Calculated properties

According to the RPA on formation and cohesion (on r2SCAN's orbitals), BiCsTe2 [No. 15] has a ΔE_f^RPA of -0.63 eV atom⁻¹.
At the r2SCAN level, Fe2Mn8V9 [No. 166] shows a modulus of elasticity in shear of 94 GPa and a Young modulus of 217 GPa.
According to r2SCAN, interstitial H in YAlO3 [Ia-3] has a single-atom hydrogen binding energy in the host of -2.67 eV, a volume change on inserting one H atom of 5.1 Å3 and a change in total magnetic moment of the cell on adding one H atom of 1 Bohr magnetons.
According to PBEsol against the same mixture relaxed again, Ta4CN3 [No. 194] (compare: mixture) has a PBEsol energy relative to the mixture of competing phases of 32 meV per atom.
At the r2SCAN level, Sc3WN5 [R-3] shows a ΔH_f of -1.49 eV atom⁻¹.
At the HSE06 level, M-TaErO4 (remark: 4f levels left out) shows a calculated band gap of 5.75 eV.
At the r2SCAN, against HSE06's band edges level, a N-on-O substitution in MgTl2SiO4 [No. 7] shows a defect donor level below the conduction band edge of 2.80 eV, a dopant acceptor ionisation energy from the valence-band edge of 1.48 eV and a deepest defect energy level (above the VBM or below the CBM, whichever is closer) of 1.48 eV.
According to r2SCAN+rVV10, AlBe2PN4 [No. 31] has a volume per atom of 8.4 Å3/atom.
According to r2SCAN, PtHfAs [No. 216] has a volume per atom of 19.9 Å3/atom.
According to r2SCAN, the In2Au15Cu2Nb (21-1) surface [No. 12] has a surface energy per unit area of 0.97 J/m2.
At the r2SCAN level, PdBaGe3 [No. 107] shows a ΔH_f of -0.58 eV atom⁻¹.
According to r2SCAN, the SbSiN (010) surface [No. 29] has a surface energy per unit area of 0.05 J/m2.